Simulation summary

reaction SiCl4* → SiCl3* + Cl* on Si-terminated C54-TiSi2(111) precovered with 3.3 (Cp) per nm², supercell area of 1.82 nm² by optB88-vdW//rev-vdW-DF2 (remark: the same calculation in rev-vdW-DF2 missed its lab check on clean surfaces' barriers; the clean surface's cell may differ in width) → ETS(covered) − ETS(clean), both relative to the gas phase 0.33 eV
CH₃F(ads) → CH₃(ads) + F(ads) on tetragonal MoSi₂(110) (Mo/Si termination) by optB88-vdW//rev-vdW-DF2 (remark: not checked against measurements) → reaction energy with each species adsorbed separately -1.36 eV
aqueous [Ru(C₂H₈N₂)₂(OH)(H₂O)]²⁺ ion, octahedral, doublet, ligand bound by 4 amine N; ligand, in any protonation state: ethylenediamine by B3LYP-D4/C-PCM with no outer waters → Ru–N(amine) distance 2.124 Å, length of the Ru–O(H) bond 1.939 Å, Ru–O(water) bond distance 2.126 Å
amorphous indium gallium zinc oxide with an atomic ratio of In:Ga:Zn = 3:2:1, Ga atom (bonded to 4 O; 3.90 Å from the defect) at interstitial H (charge -1; as a hydroxyl; nearest metals Ga at 2.6 Å, Ga at 2.6 Å, In at 2.6 Å, Ga at 2.6 Å and In at 2.7 Å) by DFT-r2SCAN (remark: such values missed their lab check; a learned potential made the glass; it may ionize in a larger cell; metals trap two of the electrons, and in HSE06 such forms are almost never as stable as charge +1) → ⁷¹Ga QCC (C_Q) -17.4 MHz, quadrupole asymmetry parameter η 0.18
gallium zinc oxide (amorphous, 1 Ga per 5 Zn), O atom (bonded to 1 Ga and 3 Zn; 3.70 Å from the defect) at interstitial H (charge +1; as a hydroxyl; nearest metals Zn at 2.4 Å, Zn at 2.5 Å, Zn at 2.5 Å, Zn at 2.6 Å and Zn at 2.8 Å) by DFT-r2SCAN (remark: such values missed their lab check; a learned potential made the glass; includes a lasting rearrangement of the glass) → C_Q(¹⁷O) 2.50 MHz, quadrupole asymmetry parameter η 0.85
F⁻-mediated splitting of Hf(OH)₃-OHf(OH)₃ (HfO₂ model cluster) at its Hf–O bond under aqueous conditions, 6 additional explicit H₂O, etchant at 1 mol L⁻¹, path starting with binding of the new group at the metal center by ωB97M-V/SMD//B3LYP-D4 (remark: this method missed its lab check; the metal has fewer neighbors than in many solids, so may react far more easily than its film; the metal may hold too few waters; ωB97M-V's barriers on metals are below measured ones; forms with a further bridge, which can be much lower, were left out) → largest free energy barrier at 25 °C measured from the reactants or any preceding minimum 47.5 kJ/mol, log10 of the Eyring rate constant per bond (s⁻¹) at 25 °C and 1 M etchant 4.5
C dangling bond with three Si neighbors and an added F atom near the polar 4H-SiC/SiO₂ interface in model 2, depth 0.9 Å in the 4H-SiC, SiO₂ on C-face (0001̄), interface 2 by DFT-HSE06 (remark: one site in one model; the site was built around H, so may be tight; a lower structure may be missing; not checked against measurements) → Eb (positive = bound) vs. F_i at 7.2 Å depth in 4H-SiC, EF = E_VBM of 4H-SiC 3.59 eV, binding energy (bound if positive) versus interstitial F at a depth of 7.2 Å in 4H-SiC, Fermi energy at mid-gap of 4H-SiC 3.88 eV, binding energy of F (positive for bound) referenced to the F interstitial 7.2 Å deep in 4H-SiC, EF at the conduction-band minimum of 4H-SiC 0.88 eV
Ge vacancy with added 3 H near the interface of pseudomorphic Si0.5Ge0.5 on Si(001), located in Si₀.₅Ge₀.₅, interface 1 at a distance of 3.5 Å by DFT-HSE06 (remark: one site in one model; a nearby site is lower; a lower state of another sort isn't counted; not checked against measurements) → binding energy (positive if bound) relative to 3 separate atoms of interstitial H 8.1 Å into the Si0.5Ge0.5 (Fermi level at the VBM of Si0.5Ge0.5) 5.41 eV